Calculated properties

Ta2B (space group I4/mcm) was studied in r2SCAN, from the Fermi surface, where its average plasma frequency equals 4.60 eV.